{"formula": "ScHfTi2Sb2 (1 0 0)", "sg": "I4mm, tetragonal", "case": "3.9-Å-thick slab", "xc": "TM", "DOS within ~0.2 eV of EF [states/eV per atom]": 1.836}
{"formula": "Hf2Ni2Ga", "case": "(101)-oriented film, slab thickness of about 12 Å, indexed in the ordered cell, Ni atoms nearest the surface replaced with Pt", "xc": "HSE", "DOS within ~0.2 eV of EF [states/eV per atom]": 0.475}
{"formula": "Zr5Mo (1 1 0)", "sg": "P4/mmm, tetragonal", "case": "9.3-Å-thick slab", "xc": "r²SCAN", "DOS within ~0.2 eV of EF [states/eV per atom]": 1.159}
{"formula": "Pd7CuP2 (1 0 0)", "sg": "I4/mmm, tetragonal", "case": "5.8-Å-thick slab", "xc": "HSE", "remark": "doubtful", "DOS within ~0.2 eV of EF [states/eV per atom]": 0.256}
{"formula": "Ir3CuZn4 (1 0 0)", "sg": "I4/mmm, tetragonal", "case": "10.5-Å-thick slab", "xc": "r2SCAN+SOC", "DOS within ~0.2 eV of EF [states/eV per atom]": 0.451}
{"formula": "Hf2Nb2Zn (1 1 0)", "sg": "I4/mmm, tetragonal", "case": "4.7-Å-thick slab", "xc": "r²SCAN", "DOS within ~0.2 eV of EF [states/eV per atom]": 0.993}
{"formula": "Sr2Cu3Al6", "case": "(10-10)-oriented film, film thickness ~13 Å, plane indexed on the ordered lattice", "xc": "r²SCAN", "DOS within ~0.2 eV of EF [states/eV per atom]": 0.336}
{"formula": "O'3-NaNiO2 (1 0 0)", "sg": "C2/m, monoclinic", "case": "7.5-Å-thick slab", "xc": "GGA-PBEsol", "DOS within ~0.2 eV of EF [states/eV per atom]": 0.344, "spin polarization ratio near the Fermi energy [%]": -75.06, "maximum local spin moment [μ_B]": 0.636}
{"formula": "TiNiZnIn", "sg": "F-43m, cubic", "xc": "LDA", "DOS within ~0.2 eV of EF [states/eV per atom]": 0.545, "mean magnitude of the group velocity on the Fermi surface [10⁵ m/s]": 3.743}
{"formula": "Nb2BAs", "sg": "P63/mmc, hexagonal", "xc": "HSE", "DOS within ~0.2 eV of EF [states/eV per atom]": 0.233}
{"formula": "BaAuAl2Ge (1 0 0)", "sg": "I4mm, tetragonal", "case": "11.1-Å-thick slab", "xc": "SOGGA", "DOS within ~0.2 eV of EF [states/eV per atom]": 0.418}
{"formula": "Ni2SnAs (0 0 1)", "sg": "Pmmn, orthorhombic", "case": "19.5-Å-thick slab", "xc": "GGA-PBEsol", "DOS within ~0.2 eV of EF [states/eV per atom]": 0.580}
{"formula": "La3Zn2Al", "case": "(110)-oriented film, slab thickness of about 13 Å", "xc": "optPBE-vdW", "DOS within ~0.2 eV of EF [states/eV per atom]": 0.885}
{"formula": "Au6Ag2In", "sg": "C2/m, monoclinic", "xc": "LDA", "remark": "doubtful", "DOS within ~0.2 eV of EF [states/eV per atom]": 0.247}
{"formula": "YPt2Ga", "case": "(10-10)-oriented film, slab thickness of about 11 Å, indexed in the ordered cell, Pt atoms nearest the surface replaced with Au", "xc": "WC", "DOS within ~0.2 eV of EF [states/eV per atom]": 0.539}
{"formula": "MgScHfFe", "sg": "P4mm", "case": "(110) surface, 10.8 Å film", "xc": "mTASK", "DOS within ~0.2 eV of EF [states/eV per atom]": 0.424}